Formula & System & Theory & Remark & Arrhenius activation energy of molecular desorption (250 °C) [eV] & Log10 of the rate constant of molecular desorption in s⁻¹ (150 °C) & Log10 of the rate constant of molecular desorption in s⁻¹ (250 °C) \\
\hline
bare amorphous HfO2 & tricarbonyl(trimethylenemethane)ruthenium adsorbed on a full inhibitor layer of aniline (bound by aniline → C6H6N* + H*; 1.7 per nm²), 1.19 nm² cell & transition-state theory on rev-vdW-DF2//r2SCAN+rVV10 & not checked against measurements; one patch of a glass that a learned potential made; with estimated vibrations & 0.53 & 11.2 & 12.5 \\